Calculated properties

| crystal | case | method | remark | result |
|---|---|---|---|---|
| CH3CH2OH adsorbed on Ru(0001) precovered with 1.9 (Cp) per nm² | 1.59 nm² cell | rev-vdW-DF2 | - | adsorbate net charge from Bader charge analysis -0.04 e; adsorption-induced work function change -0.25 eV; maximum harmonic vibrational wavenumber of the adsorbate 3279 1/cm |
| cleavage of the Al(SiH3)Cl–Cl bond in gas-phase Al(SiH3)Cl2 | - | r2SCAN-D4//ωB97X-D3(BJ) | not checked against measurements | bond dissociation energy at 0 K 4.92 eV |
| amorphous phase of SiO2 | one H2 molecule, at the saddle point of the hop through one cell's limiting aperture, a ring window of 9 Si and 9 O atoms, centered 2.25 Å from the closest atom of the undeformed glass, nearest contact H–O 2.18 Å | r2SCAN+rVV10 | a learned potential made the glass | rigid-host harmonic ω_max of the guest 4460 1/cm; harmonic wavenumber ν̃ of the 2nd highest guest mode in a rigid glass matrix 740 1/cm; 3rd highest harmonic vibrational wavenumber of the guest in the rigid glass 490 1/cm; harmonic vibrational frequency of the guest's 4th highest mode with the glass atoms frozen 370 1/cm; harmonic vibrational frequency of the guest's 5th highest mode with the glass atoms frozen 190 1/cm |
| gas-phase dissociative electron attachment e⁻ + nBuNH2 → nBu + NH2⁻ | parent molecule: butylamine | r2SCAN-D4//ωB97X-D3(BJ) | not checked against measurements | thermodynamic energy threshold E_thr at 0 K 2.72 eV |
| GaN:Mg,Ta (25 and 12.5 cat%, respectively), layered hexagonal structure with the layers fixed flat | zero stress, one Ga30Mg12Ta6N48 special quasirandom structure (SQS) | DFT-LDA | not checked against measurements | total energy relative to the wurtzite structure 195.3 meV per formula unit |
| an isolated pair of neutral Ga and Xe atoms | lowest electronic state found, relative to the separate atoms | scalar-relativistic CCSD(T) | not checked against measurements | pair interaction energy at an interatomic distance of 0.7 Å 805.2 eV; pair interaction energy at an interatomic distance of 0.8 Å 490.5 eV; pair interaction energy at an interatomic distance of 0.9 Å 301.2 eV; pair interaction energy at an interatomic distance of 1 Å 190.1 eV; pair interaction energy at an interatomic distance of 1.1 Å 124.3 eV; pair interaction energy at an interatomic distance of 1.2 Å 83.81 eV |
| bare NiAl(110) | reacted SiMe2Cl2 (split into C2H6ClSi (on Al and Ni) and Cl (on Al and Ni)), coverage 1.08 per nm² | r2SCAN on r2SCAN+rVV10 geometries | other products may be lower | surface work function in the presence of the adsorbate 4.47 eV |
| the gas-phase reaction HfI4 → HfI3 + I | - | a collision-limit estimate on ωB97M(2)//PBE0-D3(BJ) with Lindemann falloff | not checked against measurements | log₁₀ kub (s⁻¹), upper bound at T = 300 °C and p(N2) = 100 Pa -16.1 |
| interstitial H in non-crystalline In-Ga oxide of metal ratio In:Ga = 1:1 | averaged over sites | HISS | a learned potential made the glass; not checked against measurements; some of its traps are shallow in r2SCAN, and may ionise in a larger cell | energy of a hydroxyl with two nearby trapped electrons relative to the hydride in charge state -1 -0.26 eV |
| molybdenum–lanthanum neutral-atom pair in isolation | lowest state found, E_int/Vnn, with Vnn the nuclear repulsion energy | scalar-relativistic r2SCAN | not checked against measurements | screening function of the repulsive pair potential at 0.35 Å 0.0898; screening function of the repulsive pair potential at 0.4 Å 0.0707; screening function of the repulsive pair potential at 0.45 Å 0.0572; screening function of the repulsive pair potential at 0.5 Å 0.0470; screening function of the repulsive pair potential at 0.6 Å 0.0320; screening function of the repulsive pair potential at 0.7 Å 0.0215 |
| Si(110), with one F on each top Si atom | etch step (*Si)(*SiF)2SiF + F(g) → (*SiF)2SiF2 + *Si• (F• breaking the Si-Si back bond), 1.25 nm² cell | RPBE//r2SCAN+rVV10 | not checked against measurements | energy of the product relative to the separated reactants -3.21 eV |
| amorphous InGaZnO4 of low density (5.24 g/cm³) | O atom (neighbours Ga at 1.85 Å (which has 4 O), In at 2.07 Å (5 O), Zn at 2.07 Å (5 O)), defect-free, quenched sample 2 | HSE06 ΔSCF on r2SCAN geometries | not checked against measurements; a learned potential made the glass | ΔBE(O 1s) relative to the O mean in the defect-free film -0.31 eV |